Simulation summary

At the HSE06 hybrid DFT level, AgMnIrCl6 (P-31c, No. 163) shows a calculated E_g^dir of 3.30 eV and a calculated SOC-corrected band gap of 3.16 eV.

At the r2SCAN meta-GGA level, Ag2Cr2GeS6 (C2/m, No. 12) shows a 4p orbital population per Ge atom (occupied states) of 2.2, a 3p orbital population per S atom (occupied states) of 4.7 and a centroid of the occupied S 3p PDOS (E_VBM = 0) of -2.82 eV.

At the r²SCAN+rVV10 level, Rb2CuAuI6 (C2/m) shows an E_hull of 12 meV per atom, a cohesive energy of 2.60 eV per atom, a ρ_calc of 5.18 g/cm3 and a formation energy per atom including spin-orbit coupling of -0.753 eV per atom.

According to r2SCAN meta-GGA, CaPt4Si12 (Im-3, No. 204) has a cell volume per atom of 17.2 A^3/atom.